According to DFT (LDA), O-deficient, In-doped monoclinic ZrO2 (P21/c), 6.25% of cation sites holding In and 1.56% of O sites empty for charge neutrality (fully relaxed Zr30In2O63 supercell, one special quasi-random structure) (remark: not checked against measurements) has an energy relative to the polar orthorhombic Pca2_1 phase of -35.7 meV per formula unit.